Pb₄Sn₂TaSbO₁₃ (P2₁, monoclinic), (100) surface plane
functional: r2SCAN
surface energy: 1.02 J/m²

FeCoSi₂ (P2₁, monoclinic), (201̄) surface plane
functional: r2SCAN
surface energy: 2.37 J/m²

Zn3Ga4N6 (Pnnm), (021) surface
functional: r2SCAN
surface energy: 1.41 J/m²

PbBi₂Te₄ (C2/c, monoclinic), (221) surface plane
functional: r²SCAN+rVV10
surface energy: 0.35 J/m²

Fr₂GeO₃ (C2/m, monoclinic), (201̄) surface plane
functional: r2SCAN
surface energy: 0.26 J/m²

Y₂Th₂N₃ (R3̄m, rhombohedral), (011̄5) surface plane
functional: r2SCAN
surface energy: 1.24 J/m²

YIn₇N₈ (P3m1, trigonal), (101̄0) surface plane
functional: r²SCAN+rVV10
surface energy: 1.58 J/m²

Cd₂InAsS₂ (Cmc2₁, orthorhombic), (110) surface plane
functional: r2SCAN
surface energy: 0.41 J/m²

Ag₂Ti₂O₂(AsO₄)(PO₄) (Pna2₁, orthorhombic), (100) surface plane
functional: r²SCAN+rVV10
surface energy: 0.96 J/m²

La₂Rh₂O₇ (Fd3̄m, cubic), (111) surface plane
functional: r2SCAN
surface energy: 1.00 J/m²

Ni₂RhIr₂ (Cmcm, orthorhombic), (510) surface plane
functional: r2SCAN
surface energy: 2.28 J/m²

Ba₂BiO₄ (I4/mmm, tetragonal), (112) surface plane
functional: r2SCAN
surface energy: 0.53 J/m²